Calculated properties

According to PBE, the (110) surface of CsCl-type RuSi in Pm-3m (8.3 Å film) has a surface energy of 1.65 J/m2.
At the SevenNet-0 (machine-learned potential) level, a (111)-oriented L12-ordered Fe₃Pt surface (slab thickness = 8.6 Å) shows a surface energy of 1.43 J/m2.
According to PET-OMat-S (machine-learned potential), a (100)-oriented KLi₂PS₄ surface in I4̄2m (slab thickness = 16.3 Å) has a surface energy of 0.24 J/m2.
According to revPBE, a (101̄0)-oriented 2H-gallium antimonide surface (slab thickness = 7.6 Å) (remark: doubtful: it includes the strain energy of another functional's geometry) has a surface energy of 0.31 J/m2.
At the r2SCAN level, a (112̄0)-oriented MnMoN₂ surface in P6₃/mmc (slab thickness = 4.2 Å) (remark: doubtful: it includes the strain energy of another functional's geometry) shows a surface energy of 2.82 J/m2.
At the LDA level, the (100) surface of In2GaSb2As in Imm2 (8.8 Å film) (remark: doubtful: it includes the strain energy of another functional's geometry) shows a surface energy of 0.56 J/m2.
At the optB88-vdW level, the (001) surface plane of naquite (iron monosilicide) (slab thickness = 8.8 Å) (remark: doubtful: it includes the strain energy of another functional's geometry) shows a surface energy of 2.48 J/m2.
According to PET-OMat-S (machine-learned potential), the (110) surface of FeNiP4 in P2/m (10.0 Å film) has a surface energy of 0.83 J/m2.
At the revPBE+D3(BJ) level, a (110)-oriented InAlSb₂ surface in I4̄2d (slab thickness = 4.5 Å) (remark: doubtful: it includes the strain energy of another functional's geometry) shows a surface energy of 0.67 J/m2.
At the PET-OMAD-S (machine-learned potential) level, the (11-20) surface of CdGeO3 in R-3c (5.3 Å film) shows a surface energy of 0.70 J/m2.
At the PBEsol level, a (010)-oriented cementite-type Pd₃P surface (slab thickness = 7.4 Å) shows a surface energy of 1.51 J/m2.
According to PBE+D3, a (110)-oriented chalcopyrite MgSnAs₂ surface in I4̄2d (slab thickness = 10.8 Å) (remark: doubtful: it includes the strain energy of another functional's geometry) has a surface energy of 0.74 J/m2.
According to PBE, a (001)-oriented NaCl-type lutetium bismuthide surface (slab thickness = 15.6 Å) has a surface energy of 0.48 J/m2.
At the SevenNet-0 (machine-learned potential) level, a (100)-oriented nickel monosilicide surface in Pmmn (slab thickness = 10.4 Å) (remark: doubtful) shows a surface energy of 1.21 J/m2.
At the SevenNet-0 (machine-learned potential) level, a (112̄0)-oriented ScZnAlO₄ surface in R3m (slab thickness = 4.8 Å) shows a surface energy of 1.22 J/m2.
According to PBE, the (100) surface of Hf3Ge2 in P4/mbm (10.6 Å film) (remark: doubtful: it includes the strain energy of another functional's geometry) has a surface energy of 2.17 J/m2.
At the SevenNet-0 (machine-learned potential) level, a (010)-oriented In₄AlP₃Sb₂ surface in R3m (slab thickness = 6.4 Å) shows a surface energy of 0.42 J/m2.
At the PBE level, a (110)-oriented RuNi surface in P4/mmm (slab thickness = 9.2 Å) shows a surface energy of 2.50 J/m2.
At the PBE level, a (100)-oriented FeCoB₂ surface in Pmn2₁ (slab thickness = 4.5 Å) shows a surface energy of 3.02 J/m2.
According to PBE+D3, a (100)-oriented ε-Ag₃Sn surface (slab thickness = 4.9 Å) (remark: doubtful: it includes the strain energy of another functional's geometry) has a surface energy of 1.02 J/m2.
According to WC, a (010)-oriented Li₄SiGeO₆ surface in Cm (slab thickness = 9.5 Å) (remark: doubtful: it includes the strain energy of another functional's geometry) has a surface energy of 0.71 J/m2.
At the CHGNet 0.3.0 (machine-learned potential) level, a (110)-oriented magnesium germanium phosphide surface in I4̄2d (slab thickness = 4.1 Å) shows a surface energy of 0.48 J/m2.
According to vdW-DF2, a (010)-oriented NaLiY₂Se₄ surface in C2/m (slab thickness = 6.1 Å) (remark: doubtful: it includes the strain energy of another functional's geometry) has a surface energy of 0.89 J/m2.
At the r2SCAN level, a (001)-oriented scrutinyite-type stannic oxide surface (slab thickness = 7.9 Å) (remark: doubtful: it includes the strain energy of another functional's geometry) shows a surface energy of 1.76 J/m2.